- [Ga(C5H7O2)2(H2O)2]⁺(aq), octahedral, singlet, ligand bound by 4 carbonyl O; ligand, in any protonation state: acetylacetonate: B3LYP-D4/C-PCM with 12 explicit outer waters mean bond length from Ga to the ligand's carbonyl O 1.977 Å, mean bond length from Ga to water 1.994 Å, number of hydrogen bonds donated to the outer waters 4, number of hydrogen bonds accepted from the outer waters 5